Calculated properties

TPSS gives PdTeI2 in P21/m (remark: doubtful: it includes the strain energy of another functional's geometry) a formation energy per atom of -0.27 eV/atom.

RPA@r2SCAN predicts that HfCa2O4 in I4/mmm, #139 has a formation energy per atom of -3.38 eV/atom.

DFT-PBEsol gives AlPtCoTi in P4_222, #93 a formation energy per atom of -0.69 eV/atom.

DFT-PBEsol predicts that NiSb2O6 in Cmmm, #65 has a formation energy per atom of -1.29 eV/atom.

r2SCAN+rVV10 predicts that SiS2 in C2/m, #12 (remark: doubtful: it includes the strain energy of another functional's geometry) has a formation energy per atom of -0.58 eV/atom. Experimentally, SiS2 (Ibam) has a formation enthalpy of -250.6 kJ/mol (298 K).

MACE-MPA-0+D3(BJ) (machine-learned potential) gives Ga3InB4Se8 in P3m1, #156 a formation energy per atom of -0.17 eV/atom.

DFT-PBEsol predicts that Pt2PdPbO6 in Cmmm, #65 has a formation energy per atom of -0.69 eV/atom.

DFT (LDA) predicts that CsI3 in R-3m, #166 (remark: doubtful: it includes the strain energy of another functional's geometry) has a formation energy per atom of -1.08 eV/atom. In the lab, CsI3 (orthorhombic, Pnma) shows a formation enthalpy of -361 kJ/mol.

vdW-DF2 predicts that HfPbS3 in R-3, #148 (remark: doubtful: it includes the strain energy of another functional's geometry) has a formation energy per atom of -1.35 eV/atom.

MS-B86bl gives In3B5N6As2 in Pmm2, #25 (remark: doubtful: it includes the strain energy of another functional's geometry) a formation energy per atom of 0.44 eV/atom.

DFT-HSE06 predicts that LiPt8 in I4/mmm, #139 has a formation energy per atom of -0.23 eV/atom.

PET-OMat-S (machine-learned potential) predicts that Hg6Pb2Se4Te3S in Fmm2, #42 has a formation energy per atom of -0.20 eV/atom.

MACE-MPA-0 (machine-learned potential) gives CuZnInSe3 in Cm a formation energy per atom of -0.51 eV/atom.

PET-MAD-S 1.6+D3(BJ) (machine-learned potential) predicts that AlLiSe2 in I-42d, #122 has a formation energy per atom of -1.27 eV/atom.

DFT (LDA) gives Sn2AuCo9 in P-3m1, #164 (remark: doubtful: it includes the strain energy of another functional's geometry) a formation energy per atom of 0.16 eV/atom.

MS2 predicts that Ga2SiSe in Aem2, #39 (remark: doubtful: it includes the strain energy of another functional's geometry) has a formation energy per atom of -0.16 eV/atom.